Calculations on rhombohedral K2Sn2O3 (R-3m) with hybrid DFT (HSE06) yield a net magnetization of 0.00 μ_B/atom. With r2SCAN+rVV10, we obtain for Tl2GeTe5 (P4/mbm) a net magnetization of 0.00 μ_B/atom. Calculations on ilmenite-type lithium metaarsenate (R-3) with HSE06+D3 yield a net magnetization of 0.00 μ_B/atom. With r2SCAN+rVV10, we obtain for cubic Zr3WN6 (Ia-3) a net magnetization of 0.00 μ_B/atom. With hybrid DFT (HSE06), we obtain for orthorhombic Sr2SnO4 (strontium orthostannate) (Cmce) a net magnetization of 0.00 μ_B/atom. With hybrid DFT (HSE06), we obtain for monoclinic Sc2SnTe4 (C2/m) a net magnetization of 0.00 μ_B/atom. With r2SCAN+rVV10, we obtain for monoclinic SrCaLaBiO6 (Pc) a net magnetization of 0.00 μ_B/atom. Calculations on trigonal Sc4Cr2O9 (P-3c1) with r2SCAN+U yield a net magnetization of 0.00 μ_B/atom.